Computed values

We ran GGA-PBEsol on BiRbSTe [R3m] (remark: doubtful) and found that its hole mass (harmonic mean over directions) is 0.845 m_e.

When CdAg2GeS2Se2 [Fmm2] is calculated with r²SCAN (remark: doubtful), the hole mass (harmonic mean over directions) is 0.262 m_e.

When CsRbCa2P2 [P4mm] is calculated with GGA-PBEsol, the hole mass (harmonic mean over directions) is 0.782 m_e, the shear modulus (Hill average) is 11.92 GPa, the Young's modulus (Hill average) is 30.78 GPa, the elastic constant C11 is 50.91 GPa and the elastic constant C12 is 7.22 GPa.

When Ge3SSe2 [C2/c] is calculated with BEEF-vdW (remark: doubtful: the gap is so narrow that the bands may be inverted), the hole mass (harmonic mean over directions) is 0.059 m_e.

When AgYCaSe3 [Cmcm] is calculated with GGA-PBEsol, the hole mass (harmonic mean over directions) is 0.470 m_e.

We ran r²SCAN on TiZr3Mg2O10 [Cm] (remark: doubtful) and found that its hole mass (harmonic mean over directions) is 3.672 m_e.

When AlGa3InP5 [R3m] is calculated with rev-vdW-DF2, the hole mass (harmonic mean over directions) is 0.275 m_e.

We ran GGA-PBEsol on SnGa2ZnN4 [I-42m] and found that its hole mass (harmonic mean over directions) is 0.219 m_e, its shear modulus (Hill average) is 83.46 GPa, its Young's modulus (Hill average) is 214.7 GPa, its elastic constant C11 is 226.1 GPa and its elastic constant C12 is 135.7 GPa.